DFT results

HSE06 gives NiAuSn4 in P4/mmm, #123 an electronic DOS in a window of about ±0.4 eV centered on the Fermi energy of 0.372 states/eV per atom.
PBEsol predicts that CrAu8 in I4/mmm, #139 has an electronic DOS in a window of about ±0.4 eV centered on the Fermi energy of 0.395 states/eV per atom, a degree of spin polarisation around EF of 11.03 % and a largest single-site spin moment (m_max) of 3.703 μB.
MACE-MPA-0 (machine-learned potential) gives a neutral Fe vacancy in Fe2Al3 in I4/mmm (25-atom cell, Fe-rich) a ΔEf of 0.7 eV.
r²SCAN predicts that Ga4As3Bi in P-43m, #215 has an E_form of -0.3 eV/atom.
PBEsol predicts that a neutral V_As center (site 3 of 4) in BeAs2 in P21/c, #14 (supercell of 48 atoms) (remark: doubtful: the moment doesn't fit the electron count, so bands are partly filled on this k-mesh) has a total spin magnetic moment of the cell of 0.831 μB and a largest single-site spin moment (m_max) of 0.171 μB.
r²SCAN gives the (100) surface of Ta2W3Si10 in C2/m (12.5 Å film) an electronic DOS in a window of about ±0.2 eV centered on the Fermi energy of 0.354 states/eV per atom.
PBEsol predicts that a Pd_Cu center in Ni2CuZn5 in I4/mmm, #139 (1 out of 4) has a substitutional energy of -0.7 eV.
PBEsol predicts that the (001) face of RuFeIr3 in C2/m, #12 (10.2 Å thick layer) has a workfunction of 5.3 eV.
r²SCAN predicts that a neutral V_Rb center in RbNa5As2 in Immm, #71 (supercell of 32 atoms) (remark: doubtful: the moment doesn't fit the electron count, so bands are partly filled on this k-mesh) has a calculated widest gap in the density of states around EF of 0.323 eV and a calculated highest occupied to lowest unoccupied eigenvalue gap of 0.000 eV.
HISS gives 312 MAX phase Zr3C2Sn an electronic DOS in a window of about ±0.4 eV centered on the Fermi energy of 0.218 states/eV per atom.
r2SCAN+D3(BJ) predicts that the (100) face of RbKSb2S4 in C2, #5 (19.0 Å thick layer) has an E_vac − E_VBM of 4.9 eV.
HSE06 gives the (100) face of ScRhPtIn in I-4m2, #119 (6.4 Å thick layer) a calculated bandgap of 0.0 eV.
PBEsol gives the (010) face of RbInP in C2/m, #12 (10.4 Å thick layer) a γ_surf of 0.5 J/m2.
PBEsol predicts that the (100) surface of Sr2Pt2Al3 in C2/m (14.6 Å film) has an electronic DOS in a window of about ±0.2 eV centered on the Fermi energy of 0.519 states/eV per atom.
SevenNet-0 (machine-learned potential) predicts that a Bi_Ge center in La4Ge3 in I-43d, #220 (1 out of 12) has a substitutional energy of -0.3 eV.
r²SCAN predicts that a neutral N interstitial in Ta2CN in P-6m2 (32-atom cell, from the pure elements) has a ΔEf of -0.5 eV.